First-principles data

surface step NiHCl* + H* → NiCl* + H2* on the Al/Ni-terminated (110) face of NiAl | rev-vdW-DF2 | Ni-H distance in the transition state (breaking bond): 1.89 Å | H-H distance in the transition state (forming bond): 0.96 Å | magnitude of the transition state's imaginary frequency (rigid slab): 27 cm-1 | net Bader charge on the adsorbate in the transition state: -1.09 e | zero-point correction to the forward barrier: -0.02 eV